First-principles data

Compound & Case & Functional & Result \\
\hline
polar Pca2₁ ZrO2 with cation-site fractions of 12.5% Sc and 6.25% Mo & fully relaxed, single Zr26Sc4Mo2O64 SQS & r2SCAN+rVV10 & effective CN of Sc 6.4; average bond length lav of Sc 2.150 Å; effective CN of Zr 6.6; average bond length lav of Zr 2.139 Å; effective CN of Mo 5.2; average bond length lav of Mo 1.905 Å \\
polar orthorhombic (Pca21) Hf0.5Zr0.5O2 with Sc on 12.5% of the cation sites and compensating vacancies on 3.12% of the O sites & clamped to the polar phase's (001) plane at 0% biaxial strain, in its own lowest orientation, one quasi-random Hf14Zr14Sc4O62 cell & r2SCAN+rVV10 & effective CN of Sc 6.2; average bond length lav of Sc 2.136 Å; effective CN of Hf 6.7; average bond length lav of Hf 2.126 Å; effective CN of Zr 6.5; average bond length lav of Zr 2.137 Å \\
t-phase HfO2 (space group P42/nmc) with 6.25 cation% Sc and 3.12 cation% Mo & fully relaxed, single Hf29Sc2MoO64 SQS & r2SCAN+rVV10 & effective CN of Sc 6.4; average bond length lav of Sc 2.156 Å; effective CN of Hf 6.6; average bond length lav of Hf 2.136 Å; effective CN of Mo 4.0; average bond length lav of Mo 1.802 Å \\
antipolar orthorhombic (Pbca) Hf0.5Zr0.5O2 with Sc on 9.38% of the cation sites and V on 9.38% of the cation sites & stress-free, one quasi-random Hf13Zr13Sc3V3O64 cell & r2SCAN+rVV10 & effective CN of Sc 6.7; average bond length lav of Sc 2.156 Å; effective CN of Hf 6.8; average bond length lav of Hf 2.128 Å; effective CN of Zr 6.7; average bond length lav of Zr 2.139 Å \\